formula & space group & functional & result \\
\hline
BaMg(CO3)2 & #148 & r2SCAN & elastic constant (C15) -7.4 GPa \\
Y2AsO & #59 & r2SCAN & bulk modulus 92 GPa \\